First-principles data

Formula	Case	Theory	Remark	Result
Si40O40N18C10H14 model of amorphous SiOCN with 11 at.% hydrogen	reaction Si-C + CH3OH → Si-OCH3 + H-C of one molecule with one Si-C bond, at one 1.91 Å bond picked for a low transition state, with the attacked Si bonded to 1 O and 3 C, and the leaving C to 4 Si at angles of 106°, 107° and 122° to the bond, before the molecule comes	r²SCAN+rVV10	the glass is a bond-switching model	Bader atomic charge Q of the attacked silicon centre 2.88 e; partial charge (Bader) on the leaving C -2.78 e
silicon-rich hydrogenated amorphous silicon nitride (SiN:H) with 13% H (modelled as Si52N56H16)	reaction Si-Si + NH3 → Si-NH2 + H-Si of one molecule with one Si-Si bond, at one 2.34 Å bond picked as typical, with the attacked Si bonded to 3 N and 1 Si, and the leaving Si to 2 N and 2 Si at angles of 98°, 118° and 121° to the bond, at the transition state	r²SCAN+rVV10	the glass is a bond-switching model; other bonds change too; leaves out any barrier to the bond's final parting	Bader atomic charge Q of the attacked silicon centre 2.88 e; partial charge (Bader) on the leaving Si 1.54 e; QTAIM charge of the molecule's N atom -1.51 e; atoms-in-molecules (AIM) net charge of the transferred hydrogen -0.30 e
a-Hf2Si2O5N2	reaction Si-O + HCl → Si-Cl + H-O of one molecule with one Si-O bond, final state for a typical Si–O bond (1.62 Å), Si coordinated by 4 O, leaving O coordinated by 1 Si and 2 Hf, angles to the bond 125° and 126°	r²SCAN+rVV10	a learned potential made the glass; other bonds change too; the molecule falls apart with no barrier; the attacked bond doesn't fully break	Bader atomic charge Q of the attacked silicon centre 3.21 e; partial charge (Bader) on the leaving O -1.50 e; QTAIM charge of the molecule's Cl atom -0.70 e; atoms-in-molecules (AIM) net charge of the transferred hydrogen 0.64 e
organosilica glass (SiCOH) with equimolar CH3 and Si (model composition Si22C22O33H66)	reaction Si-O + H2S → Si-SH + H-O of one molecule with one Si-O bond, saddle-point configuration for one bond chosen for a low-lying TS, originally 1.64 Å long, with target Si attached to 3 O and 1 C and departing O to 2 Si at 127° relative to the bond	r²SCAN+rVV10	the glass is a bond-switching model	Bader atomic charge Q of the attacked silicon centre 2.99 e; partial charge (Bader) on the leaving O -1.51 e; QTAIM charge of the molecule's S atom -0.60 e; atoms-in-molecules (AIM) net charge of the transferred hydrogen 0.64 e
a-La2Si2O7	reaction Si-O + HF → Si-F + H-O of one molecule with one Si-O bond, single typical site, bond length 1.66 Å, target Si coordination: 4 O, leaving O coordination: 2 Si, bond angle at O: 118°, molecule alongside but not yet reacted	r²SCAN+rVV10	a learned potential made the glass; other bonds change too	Bader atomic charge Q of the attacked silicon centre 3.22 e; partial charge (Bader) on the leaving O -1.63 e; QTAIM charge of the molecule's F atom -0.81 e; atoms-in-molecules (AIM) net charge of the transferred hydrogen 0.74 e
a-TiSi2O6	reaction Si-O + NH3 → Si-NH2 + H-O of one molecule with one Si-O bond, at one 1.61 Å bond picked for a low product, with the attacked Si bonded to 4 O, and the leaving O to 1 Si and 1 Ti at an angle of 159° to the bond, at the transition state	r²SCAN+rVV10	a learned potential made the glass; other bonds change too; the highest of 3 saddles	Bader atomic charge Q of the attacked silicon centre 3.22 e; partial charge (Bader) on the leaving O -1.24 e; QTAIM charge of the molecule's N atom -1.60 e; atoms-in-molecules (AIM) net charge of the transferred hydrogen 0.63 e
Si30C10O55H30 supercell representing OSG (SiCOH) with 1 terminal methyl per 3 Si	reaction Si-CH3 + HBr → Si-Br + CH4 of one molecule with one Si-CH3 bond, at one 1.84 Å bond picked for a low product, with the attacked Si bonded to 3 O and 1 C, and the leaving C to 3 H and 1 Si at angles of 111°, 111° and 111° to the bond, with the molecule beside it, before it reacts	r²SCAN+rVV10	the glass is a bond-switching model	Bader atomic charge Q of the attacked silicon centre 3.16 e; partial charge (Bader) on the leaving C -0.76 e; QTAIM charge of the molecule's Br atom -0.19 e; atoms-in-molecules (AIM) net charge of the transferred hydrogen 0.18 e
a-SiO_x with x = 1.75 (simulation cell: Si40O70)	reaction Si-O + HCl → Si-Cl + H-O of one molecule with one Si-O bond, single typical site, bond length 1.62 Å, target Si coordination: 4 O, leaving O coordination: 2 Si, bond angle at O: 127°, molecule alongside but not yet reacted	r²SCAN+rVV10	the glass is a bond-switching model	Bader atomic charge Q of the attacked silicon centre 3.26 e; partial charge (Bader) on the leaving O -1.63 e; QTAIM charge of the molecule's Cl atom -0.34 e; atoms-in-molecules (AIM) net charge of the transferred hydrogen 0.34 e
amorphous organosilicate dielectric (SiCOH) with a CH2 bridge fraction of 0.25 (model composition Si32C16O48H32)	reaction Si-C + HBr → Si-Br + H-C of one molecule with one Si-C bond, in the cleavage product of one 1.87 Å bond selected for a low-lying TS, attacked Si originally coordinated to 2 O and 2 C, departing C to 2 H and 2 Si at 108°, 108° and 120° relative to that bond	r²SCAN+rVV10	the glass is a bond-switching model	Bader atomic charge Q of the attacked silicon centre 3.00 e; partial charge (Bader) on the leaving C -0.76 e; QTAIM charge of the molecule's Br atom -0.70 e; atoms-in-molecules (AIM) net charge of the transferred hydrogen 0.05 e
hydrogenated a-Si containing 10 atomic percent hydrogen (represented by H12Si108)	reaction Si-H + HBr → Si-Br + H2 of one molecule with one Si-H bond, at one 1.5 Å bond picked for a low product, with the attacked Si bonded to 1 H and 3 Si, and the leaving H to 1 Si, at the transition state	r²SCAN+rVV10	a learned potential made the glass	Bader atomic charge Q of the attacked silicon centre 0.11 e; partial charge (Bader) on the leaving H -0.30 e; QTAIM charge of the molecule's Br atom -0.58 e; atoms-in-molecules (AIM) net charge of the transferred hydrogen 0.16 e
densified form of amorphous SiO2	reaction Si-O + NH3 → Si-NH2 + H-O of one molecule with one Si-O bond, in the cleavage product of an individual 1.64 Å Si–O bond chosen for a low-lying transition state, target Si bearing 4 O, departing O shared by 2 Si, bridging angle 122°	r²SCAN+rVV10	the glass is a bond-switching model	Bader atomic charge Q of the attacked silicon centre 3.22 e; partial charge (Bader) on the leaving O -1.50 e; QTAIM charge of the molecule's N atom -1.63 e; atoms-in-molecules (AIM) net charge of the transferred hydrogen 0.66 e
BSG dielectric containing four boron atoms per 15 silicon atoms (represented by Si30B8O72)	reaction Si-O + H2 → Si-H + H-O of one molecule with one Si-O bond, at one 1.62 Å bond picked for a low transition state, with the attacked Si bonded to 4 O, and the leaving O to 1 B and 1 Si at an angle of 136° to the bond, before the molecule comes	r²SCAN+rVV10	the glass is a bond-switching model	Bader atomic charge Q of the attacked silicon centre 3.26 e; partial charge (Bader) on the leaving O -1.63 e
a-Y2Si2O7	reaction Si-O + HF → Si-F + H-O of one molecule with one Si-O bond, one 1.67 Å bond taken as typical, in a 123° Si–O–Si linkage with 4 O on the attacked Si and 2 Si on the leaving-group O, once the product has formed	r²SCAN+rVV10	a learned potential made the glass; other bonds change too	Bader atomic charge Q of the attacked silicon centre 3.23 e; partial charge (Bader) on the leaving O -1.46 e; QTAIM charge of the molecule's F atom -0.89 e; atoms-in-molecules (AIM) net charge of the transferred hydrogen 0.63 e
amorphous Zn2SiO4	reaction Si-O + CH3OH → Si-OCH3 + H-O of one molecule with one Si-O bond, at one 1.66 Å bond picked for a low transition state and for a low product, with the attacked Si bonded to 4 O, and the leaving O to 1 Si and 2 Zn at angles of 125° and 130° to the bond, in the product	r²SCAN+rVV10	a learned potential made the glass; other bonds change too	Bader atomic charge Q of the attacked silicon centre 3.22 e; partial charge (Bader) on the leaving O -1.26 e; QTAIM charge of the molecule's O atom -1.39 e; atoms-in-molecules (AIM) net charge of the transferred hydrogen 0.60 e
hydrogenated amorphous silicon carbonitride (SiCN:H) with 21% H (modelled as Si46N32C26H28)	reaction Si-H + HCl → Si-Cl + H2 of one molecule with one Si-H bond, at one 1.5 Å bond picked as typical, with the attacked Si bonded to H at 1.50, C at 1.82, C at 1.84 and C at 1.88 Å, and the leaving H to 1 Si, with the molecule beside it, before it reacts	r²SCAN+rVV10	the glass is a bond-switching model; other bonds change too	Bader atomic charge Q of the attacked silicon centre 2.76 e; partial charge (Bader) on the leaving H -0.68 e; QTAIM charge of the molecule's Cl atom -0.30 e; atoms-in-molecules (AIM) net charge of the transferred hydrogen 0.28 e
a-HfSiO4	reaction Si-O + CH3OH → Si-OCH3 + H-O of one molecule with one Si-O bond, one 1.6 Å Si–O bond chosen for a low transition state, attacked Si bonded to 4 O, leaving O bonded to 1 Si and 1 Hf at 151° to the bond, with the molecule alongside before reaction	r²SCAN+rVV10	a learned potential made the glass; other bonds change too	Bader atomic charge Q of the attacked silicon centre 3.22 e; partial charge (Bader) on the leaving O -1.48 e; QTAIM charge of the molecule's O atom -1.24 e; atoms-in-molecules (AIM) net charge of the transferred hydrogen 0.66 e